DFT results

With r2SCAN+rVV10 with independent particles and HSE06's gap, at long wavelengths, we obtain for Dy9S8F11 [P63/mmc] an IPA birefringence Δn(0) in the static limit of 0.007 and a static refractive index in the independent-particle approximation of 2.21.
Calculations on rhombohedral Ba4BiZr2SbO12 [R3] with r2SCAN with independent particles and HSE06's gap, at long wavelengths yield an IPA birefringence Δn(0) in the static limit of 0.015 and a static refractive index in the independent-particle approximation of 2.09.
With r2SCAN with independent particles and HSE06's gap, at long wavelengths, we obtain for orthorhombic Ga5As5H5I2BrCl2 [Pmn2_1] an IPA birefringence Δn(0) in the static limit of 0.193 and a static refractive index in the independent-particle approximation of 2.33.
With r2SCAN with independent particles and HSE06's gap, at long wavelengths, we obtain for triclinic SiP4Se2 [P-1] an IPA birefringence Δn(0) in the static limit of 0.535 and a static refractive index in the independent-particle approximation of 2.79.